First-principles data

tetragonal BaTiO3 (P4mm), As on Ba's site; r2SCAN with HSE06 band edges (remark: the perfect host is probably unstable at 0 K; a charge may not be stable; the carriers may be the host's own; the host's gap is unsure); transition level above valence band (+3/+2): 0.23 eV; transition level below conduction band (+3/+2): 3.07 eV
zinc-blende indium phosphide (F-43m, No. 216), Pd_i defect; r2SCAN+rVV10 with HSE06 band edges (remark: a lower state may be missing; less sure for a partly filled d or f shell); transition level above valence band (+1/0): 0.26 eV; transition level below conduction band (+1/0): 1.16 eV
free-standing 1T-PtSe2 monolayer with Ag at the Pt site; r2SCAN+rVV10 (remark: such values missed their lab check); transition level above valence band (+1/0): 0.00 eV; transition level below conduction band (+1/0): 1.57 eV; transition level relative to the vacuum level (+1/0): -5.95 eV; transition level above valence band (0/-1): 1.04 eV; transition level below conduction band (0/-1): 0.54 eV; transition level relative to the vacuum level (0/-1): -4.92 eV
ferroelectric lithium niobate (R3c, No. 161), Ni_i defect; r2SCAN with HSE06 band edges (remark: a lower state may be missing; less sure for a partly filled d or f shell; the host's gap is unsure); transition level above valence band (+4/+2): 1.94 eV; transition level below conduction band (+4/+2): 3.09 eV
diamond-cubic Ge (Fd-3m), Ag on Ge's site; HSE06 (remark: an unsure finite-size correction; spin-orbit coupling matters here, and is left out; less sure for a partly filled d or f shell; a charge may not be stable; this method missed its lab check); transition level above valence band (+1/0): 0.07 eV; transition level below conduction band (+1/0): 0.69 eV; transition level above valence band (-1/-2): 0.61 eV; transition level below conduction band (-1/-2): 0.15 eV [experiment: Ge (Fd-3m): defect level above the valence band = 0.035 eV (for Ag, donor, +/0, DLTS), defect level below the conduction band = 0.27 eV (for Ag, acceptor, -/2-, substitutional, DLTS), defect level below the conduction band = 0.144 eV (for Ag, acceptor, 2-/3- transition, substitutional, DLTS)]
an extra Al atom in amorphous SiO2 of ordinary density, built by bond switching, mean over cells' lowest sites; r2SCAN (remark: not checked against measurements; the glass is a bond-switching model); transition level above valence band (+3/+1): 1.69 eV; transition level above valence band (+1/0): 3.88 eV
wurtzite gallium nitride (P63mc, No. 186), As_N defect; DD-RSH-CAM (remark: a charge may not be stable); transition level above valence band (+3/+1): 0.26 eV; transition level below conduction band (+3/+1): 3.37 eV
t-zirconia, Si_O defect; G0W0 from r2SCAN + r2SCAN relaxation energies (remark: the host's gap may be too narrow; the carriers probably lie mostly on the host's atoms; not converged with the cell's size; not checked against measurements); transition level above valence band (-3/-4): 5.33 eV
rutile germanium dioxide (P42/mnm, No. 136), Vac_O defect, ground-state configuration in each charge state; DD-r2SCAN (remark: not checked against measurements); transition level above valence band (+2/0): 3.29 eV; pressure coefficient of the transition level's height above the valence band (+2/0): -5 meV/GPa; pressure coefficient of the transition level's depth below the conduction band (+2/0): 57 meV/GPa
silicon interstitial embedded in the layer of an unsupported 2H-WS2 monolayer; r2SCAN+rVV10 with spin–orbit coupling (remark: the same atoms are lower as another defect; such values missed their lab check); transition level above valence band (+1/0): 0.09 eV; transition level below conduction band (+1/0): 1.62 eV; transition level relative to the vacuum level (+1/0): -5.63 eV; transition level above valence band (0/-1): 1.79 eV; transition level below conduction band (0/-1): -0.08 eV; transition level relative to the vacuum level (0/-1): -3.94 eV
alpha-tellurium dioxide, F_i defect; G0W0 from r2SCAN + r2SCAN relaxation energies (remark: a lower state may be missing; the host's gap may be too narrow; the carriers probably lie mostly on the host's atoms; not converged with the cell's size; not checked against measurements); transition level above valence band (+1/-1): 1.48 eV
free-standing 1T-HfS2 monolayer with Fe at the Hf site; dielectric-dependent range-separated hybrid r2SCAN (remark: such values missed their lab check); transition level above valence band (-1/-2): 2.43 eV; transition level below conduction band (-1/-2): 0.63 eV; transition level relative to the vacuum level (-1/-2): -5.07 eV